DFT results

Within HSE06 + SOC, electrons in In2SiS3 (#2) is found to have a Seebeck coefficient α for a doping density of 1e+18/cm³ at 600 K of -615 μV K⁻¹, a Seebeck coefficient α for a doping density of 1e+19/cm³ at 600 K of -418 μV K⁻¹, a Seebeck coefficient α for a doping density of 1e+20/cm³ at 600 K of -232 μV K⁻¹ and a Seebeck coefficient α for a doping density of 1e+21/cm³ at 600 K of -84 μV K⁻¹.
Holes in Sr2AgO2F (R-3m) was studied in r2SCAN + SOC (remark: The holes are so heavy that they may hop rather than move in bands, which the calculation assumes), where its Seebeck coefficient α for a doping density of 1e+18/cm³ at 600 K equals 877 μV K⁻¹, its Seebeck coefficient α for a doping density of 1e+19/cm³ at 600 K equals 678 μV K⁻¹, its Seebeck coefficient α for a doping density of 1e+20/cm³ at 600 K equals 480 μV K⁻¹ and its Seebeck coefficient α for a doping density of 1e+21/cm³ at 600 K equals 281 μV K⁻¹.
Within r2SCAN + SOC, holes in luzonite Ga3AlAs4 is found to have a Seebeck coefficient α for a doping density of 1e+18/cm³ at 600 K of 569 μV K⁻¹, a Seebeck coefficient α for a doping density of 1e+19/cm³ at 600 K of 373 μV K⁻¹, a Seebeck coefficient α for a doping density of 1e+20/cm³ at 600 K of 195 μV K⁻¹ and a Seebeck coefficient α for a doping density of 1e+21/cm³ at 600 K of 79 μV K⁻¹.
Within r2SCAN + SOC, electrons in orthorhombic PdSe2 (Pbca) (remark: The undoped crystal's own electrons and holes change the coefficient by 10 μV/K or more up to 10²⁰ per cm³ at 300 K, up to 10²⁰ at 600 K and up to 10²⁰ at 900 K, and the second set's often at heavier doping and lower temperature too. Those values hang on the overlap, and on giving electrons and holes the same relaxation time. r2SCAN can close a real gap. HSE06 gives these bands a gap of 0.57 eV) is found to have a Seebeck coefficient α for a doping density of 1e+18/cm³ at 600 K of -39 μV K⁻¹, a Seebeck coefficient α for a doping density of 1e+19/cm³ at 600 K of -48 μV K⁻¹, a Seebeck coefficient α for a doping density of 1e+20/cm³ at 600 K of -109 μV K⁻¹ and a Seebeck coefficient α for a doping density of 1e+21/cm³ at 600 K of -79 μV K⁻¹.
Within r2SCAN + SOC, electrons in Bi3ScO6 (P21/c) is found to have a Seebeck coefficient α for a doping density of 1e+18/cm³ at 600 K of -552 μV K⁻¹, a Seebeck coefficient α for a doping density of 1e+19/cm³ at 600 K of -356 μV K⁻¹, a Seebeck coefficient α for a doping density of 1e+20/cm³ at 600 K of -185 μV K⁻¹ and a Seebeck coefficient α for a doping density of 1e+21/cm³ at 600 K of -112 μV K⁻¹.
Holes in V2O5 (Fdd2) was studied in HSE06 + SOC (remark: The holes are so heavy that they may hop rather than move in bands, which the calculation assumes), where its Seebeck coefficient α for a doping density of 1e+18/cm³ at 600 K equals 842 μV K⁻¹, its Seebeck coefficient α for a doping density of 1e+19/cm³ at 600 K equals 644 μV K⁻¹, its Seebeck coefficient α for a doping density of 1e+20/cm³ at 600 K equals 445 μV K⁻¹ and its Seebeck coefficient α for a doping density of 1e+21/cm³ at 600 K equals 245 μV K⁻¹.
Electrons in Cu2CdSiTe2S2 (#5) was studied in HSE06 + SOC, where its Seebeck coefficient α for a doping density of 1e+18/cm³ at 600 K equals -370 μV K⁻¹, its Seebeck coefficient α for a doping density of 1e+19/cm³ at 600 K equals -190 μV K⁻¹ and its Seebeck coefficient α for a doping density of 1e+20/cm³ at 600 K equals -107 μV K⁻¹.
Within HSE06 + SOC, electrons in CaRhF5 (#15) is found to have a Seebeck coefficient α for a doping density of 1e+18/cm³ at 600 K of -757 μV K⁻¹, a Seebeck coefficient α for a doping density of 1e+19/cm³ at 600 K of -558 μV K⁻¹, a Seebeck coefficient α for a doping density of 1e+20/cm³ at 600 K of -360 μV K⁻¹ and a Seebeck coefficient α for a doping density of 1e+21/cm³ at 600 K of -160 μV K⁻¹.
Within HSE06 + SOC, holes in BaGeN2 (#64) is found to have a Seebeck coefficient α for a doping density of 1e+18/cm³ at 600 K of 690 μV K⁻¹, a Seebeck coefficient α for a doping density of 1e+19/cm³ at 600 K of 492 μV K⁻¹, a Seebeck coefficient α for a doping density of 1e+20/cm³ at 600 K of 300 μV K⁻¹ and a Seebeck coefficient α for a doping density of 1e+21/cm³ at 600 K of 148 μV K⁻¹.
Within r2SCAN + SOC, holes in BiP3O9 (P21/c) is found to have a Seebeck coefficient α for a doping density of 1e+18/cm³ at 600 K of 694 μV K⁻¹, a Seebeck coefficient α for a doping density of 1e+19/cm³ at 600 K of 496 μV K⁻¹, a Seebeck coefficient α for a doping density of 1e+20/cm³ at 600 K of 299 μV K⁻¹ and a Seebeck coefficient α for a doping density of 1e+21/cm³ at 600 K of 115 μV K⁻¹.
Electrons in HfTiS4 (#10) was studied in HSE06 + SOC, where its Seebeck coefficient α for a doping density of 1e+18/cm³ at 600 K equals -689 μV K⁻¹, its Seebeck coefficient α for a doping density of 1e+19/cm³ at 600 K equals -491 μV K⁻¹, its Seebeck coefficient α for a doping density of 1e+20/cm³ at 600 K equals -300 μV K⁻¹ and its Seebeck coefficient α for a doping density of 1e+21/cm³ at 600 K equals -140 μV K⁻¹.
Within HSE06 + SOC, electrons in Ca5Ta4O15 (#165) is found to have a Seebeck coefficient α for a doping density of 1e+18/cm³ at 600 K of -681 μV K⁻¹, a Seebeck coefficient α for a doping density of 1e+19/cm³ at 600 K of -484 μV K⁻¹, a Seebeck coefficient α for a doping density of 1e+20/cm³ at 600 K of -295 μV K⁻¹ and a Seebeck coefficient α for a doping density of 1e+21/cm³ at 600 K of -154 μV K⁻¹.
Holes in BaAg2Hg2O4 (#125) was studied in r2SCAN + SOC, where its Seebeck coefficient α for a doping density of 1e+18/cm³ at 600 K equals 660 μV K⁻¹, its Seebeck coefficient α for a doping density of 1e+19/cm³ at 600 K equals 462 μV K⁻¹, its Seebeck coefficient α for a doping density of 1e+20/cm³ at 600 K equals 269 μV K⁻¹ and its Seebeck coefficient α for a doping density of 1e+21/cm³ at 600 K equals 108 μV K⁻¹.
Within HSE06 + SOC, electrons in CuGa3As2Te2 (#115) is found to have a Seebeck coefficient α for a doping density of 1e+18/cm³ at 600 K of -433 μV K⁻¹, a Seebeck coefficient α for a doping density of 1e+19/cm³ at 600 K of -246 μV K⁻¹ and a Seebeck coefficient α for a doping density of 1e+20/cm³ at 600 K of -106 μV K⁻¹.
Holes in GaNb3O9 (#26) was studied in HSE06 + SOC, where its Seebeck coefficient α for a doping density of 1e+18/cm³ at 600 K equals 753 μV K⁻¹, its Seebeck coefficient α for a doping density of 1e+19/cm³ at 600 K equals 554 μV K⁻¹, its Seebeck coefficient α for a doping density of 1e+20/cm³ at 600 K equals 356 μV K⁻¹ and its Seebeck coefficient α for a doping density of 1e+21/cm³ at 600 K equals 161 μV K⁻¹.
Within r2SCAN + SOC, holes in Ta3Ru5B2 (P4/mbm) (remark: The undoped crystal's own electrons and holes change the coefficient by 10 μV/K or more up to 10²¹ per cm³ at 300 K, up to 10²¹ at 600 K and up to 10²¹ at 900 K, and the second set's often at heavier doping and lower temperature too. Those values, of which some even have their sign reversed, hang on the overlap, and on giving electrons and holes the same relaxation time. r2SCAN can close a real gap. HSE06 gives these bands no gap) is found to have a Seebeck coefficient α for a doping density of 1e+18/cm³ at 600 K of -5 μV K⁻¹, a Seebeck coefficient α for a doping density of 1e+19/cm³ at 600 K of -5 μV K⁻¹, a Seebeck coefficient α for a doping density of 1e+20/cm³ at 600 K of -5 μV K⁻¹ and a Seebeck coefficient α for a doping density of 1e+21/cm³ at 600 K of -3 μV K⁻¹.
Electrons in Ba4Hf3O10 (#139) was studied in r2SCAN + SOC, where its Seebeck coefficient α for a doping density of 1e+18/cm³ at 600 K equals -646 μV K⁻¹, its Seebeck coefficient α for a doping density of 1e+19/cm³ at 600 K equals -448 μV K⁻¹, its Seebeck coefficient α for a doping density of 1e+20/cm³ at 600 K equals -261 μV K⁻¹ and its Seebeck coefficient α for a doping density of 1e+21/cm³ at 600 K equals -88 μV K⁻¹.
Electrons in TeSe5 (#5) was studied in r2SCAN + SOC (remark: The undoped crystal's own electrons and holes change the coefficient by 10 μV/K or more up to 10¹⁸ per cm³ at 900 K, and the second set's often at heavier doping and lower temperature too. Those values hang on the gap, and on giving electrons and holes the same relaxation time. r2SCAN usually makes a gap too narrow. HSE06 gives these bands a gap of 1.28 eV), where its Seebeck coefficient α for a doping density of 1e+18/cm³ at 600 K equals -469 μV K⁻¹, its Seebeck coefficient α for a doping density of 1e+19/cm³ at 600 K equals -280 μV K⁻¹, its Seebeck coefficient α for a doping density of 1e+20/cm³ at 600 K equals -143 μV K⁻¹ and its Seebeck coefficient α for a doping density of 1e+21/cm³ at 600 K equals -92 μV K⁻¹.
Holes in C18H12N6O4Zn (#5) was studied in r2SCAN + SOC (remark: The holes are so heavy that they may hop rather than move in bands, which the calculation assumes), where its Seebeck coefficient α for a doping density of 1e+18/cm³ at 600 K equals 784 μV K⁻¹, its Seebeck coefficient α for a doping density of 1e+19/cm³ at 600 K equals 586 μV K⁻¹, its Seebeck coefficient α for a doping density of 1e+20/cm³ at 600 K equals 389 μV K⁻¹ and its Seebeck coefficient α for a doping density of 1e+21/cm³ at 600 K equals 199 μV K⁻¹.
Within r2SCAN + SOC, holes in tetragonal CsAuCl3 perovskite (remark: The undoped crystal's own electrons and holes change the coefficient by 10 μV/K or more up to 10¹⁸ per cm³ at 600 K and up to 10¹⁹ at 900 K, and the second set's often at heavier doping and lower temperature too. Those values, of which some even have their sign reversed, hang on the gap, and on giving electrons and holes the same relaxation time. r2SCAN usually makes a gap too narrow. HSE06 gives these bands a gap of 0.94 eV) is found to have a Seebeck coefficient α for a doping density of 1e+18/cm³ at 600 K of 305 μV K⁻¹, a Seebeck coefficient α for a doping density of 1e+19/cm³ at 600 K of 385 μV K⁻¹, a Seebeck coefficient α for a doping density of 1e+20/cm³ at 600 K of 205 μV K⁻¹ and a Seebeck coefficient α for a doping density of 1e+21/cm³ at 600 K of 62 μV K⁻¹.
Within HSE06 + SOC, electrons in gamma-BaAlF5 (P21) is found to have a Seebeck coefficient α for a doping density of 1e+18/cm³ at 600 K of -494 μV K⁻¹, a Seebeck coefficient α for a doping density of 1e+19/cm³ at 600 K of -299 μV K⁻¹ and a Seebeck coefficient α for a doping density of 1e+20/cm³ at 600 K of -125 μV K⁻¹.
Within r2SCAN + SOC, electrons in C18H6Mg3O12 (#148) is found to have a Seebeck coefficient α for a doping density of 1e+18/cm³ at 600 K of -780 μV K⁻¹, a Seebeck coefficient α for a doping density of 1e+19/cm³ at 600 K of -581 μV K⁻¹, a Seebeck coefficient α for a doping density of 1e+20/cm³ at 600 K of -382 μV K⁻¹ and a Seebeck coefficient α for a doping density of 1e+21/cm³ at 600 K of -180 μV K⁻¹.
Within HSE06 + SOC, electrons in langasite-type Ba3Zn3(TeO6)(PO4)2 is found to have a Seebeck coefficient α for a doping density of 1e+18/cm³ at 600 K of -497 μV K⁻¹, a Seebeck coefficient α for a doping density of 1e+19/cm³ at 600 K of -301 μV K⁻¹ and a Seebeck coefficient α for a doping density of 1e+20/cm³ at 600 K of -127 μV K⁻¹.
Holes in SiN2 (#205) was studied in HSE06 + SOC, where its Seebeck coefficient α for a doping density of 1e+18/cm³ at 600 K equals 731 μV K⁻¹, its Seebeck coefficient α for a doping density of 1e+19/cm³ at 600 K equals 532 μV K⁻¹, its Seebeck coefficient α for a doping density of 1e+20/cm³ at 600 K equals 335 μV K⁻¹ and its Seebeck coefficient α for a doping density of 1e+21/cm³ at 600 K equals 145 μV K⁻¹.
Holes in MgZnO2 (P3m1) was studied in r2SCAN + SOC, where its Seebeck coefficient α for a doping density of 1e+18/cm³ at 600 K equals 829 μV K⁻¹, its Seebeck coefficient α for a doping density of 1e+19/cm³ at 600 K equals 631 μV K⁻¹, its Seebeck coefficient α for a doping density of 1e+20/cm³ at 600 K equals 433 μV K⁻¹ and its Seebeck coefficient α for a doping density of 1e+21/cm³ at 600 K equals 244 μV K⁻¹.
Within r2SCAN + SOC, holes in BaPdF4 (#140) (remark: The undoped crystal's own electrons and holes change the coefficient by 10 μV/K or more up to 10¹⁸ per cm³ at 900 K, and the second set's often at heavier doping and lower temperature too. Those values hang on the gap, and on giving electrons and holes the same relaxation time. r2SCAN usually makes a gap too narrow. HSE06 gives these bands a gap of 3.75 eV; The holes are so heavy that they may hop rather than move in bands, which the calculation assumes) is found to have a Seebeck coefficient α for a doping density of 1e+18/cm³ at 600 K of 842 μV K⁻¹, a Seebeck coefficient α for a doping density of 1e+19/cm³ at 600 K of 643 μV K⁻¹, a Seebeck coefficient α for a doping density of 1e+20/cm³ at 600 K of 445 μV K⁻¹ and a Seebeck coefficient α for a doping density of 1e+21/cm³ at 600 K of 243 μV K⁻¹.
Electrons in BaAg2GeTe3S (P1) was studied in HSE06 + SOC, where its Seebeck coefficient α for a doping density of 1e+18/cm³ at 600 K equals -462 μV K⁻¹, its Seebeck coefficient α for a doping density of 1e+19/cm³ at 600 K equals -269 μV K⁻¹ and its Seebeck coefficient α for a doping density of 1e+20/cm³ at 600 K equals -106 μV K⁻¹.
Electrons in Lu3TaO7 (P-1) was studied in r2SCAN + SOC, where its Seebeck coefficient α for a doping density of 1e+18/cm³ at 600 K equals -720 μV K⁻¹, its Seebeck coefficient α for a doping density of 1e+19/cm³ at 600 K equals -522 μV K⁻¹, its Seebeck coefficient α for a doping density of 1e+20/cm³ at 600 K equals -324 μV K⁻¹ and its Seebeck coefficient α for a doping density of 1e+21/cm³ at 600 K equals -133 μV K⁻¹.
Within HSE06 + SOC, electrons in Cd(BH4)2 (#102) is found to have a Seebeck coefficient α for a doping density of 1e+18/cm³ at 600 K of -482 μV K⁻¹, a Seebeck coefficient α for a doping density of 1e+19/cm³ at 600 K of -288 μV K⁻¹ and a Seebeck coefficient α for a doping density of 1e+20/cm³ at 600 K of -128 μV K⁻¹.
Electrons in Mg3TeO6 (R-3) was studied in HSE06 + SOC, where its Seebeck coefficient α for a doping density of 1e+18/cm³ at 600 K equals -476 μV K⁻¹, its Seebeck coefficient α for a doping density of 1e+19/cm³ at 600 K equals -281 μV K⁻¹ and its Seebeck coefficient α for a doping density of 1e+20/cm³ at 600 K equals -112 μV K⁻¹.
Within HSE06 + SOC, holes in rock-salt SrSe (#225) is found to have a Seebeck coefficient α for a doping density of 1e+18/cm³ at 600 K of 590 μV K⁻¹, a Seebeck coefficient α for a doping density of 1e+19/cm³ at 600 K of 393 μV K⁻¹, a Seebeck coefficient α for a doping density of 1e+20/cm³ at 600 K of 205 μV K⁻¹ and a Seebeck coefficient α for a doping density of 1e+21/cm³ at 600 K of 75 μV K⁻¹.
Within r2SCAN + SOC, holes in K2MgB4N4H20 (I41/a) (remark: The holes are so heavy that they may hop rather than move in bands, which the calculation assumes) is found to have a Seebeck coefficient α for a doping density of 1e+18/cm³ at 600 K of 788 μV K⁻¹, a Seebeck coefficient α for a doping density of 1e+19/cm³ at 600 K of 590 μV K⁻¹, a Seebeck coefficient α for a doping density of 1e+20/cm³ at 600 K of 391 μV K⁻¹ and a Seebeck coefficient α for a doping density of 1e+21/cm³ at 600 K of 190 μV K⁻¹.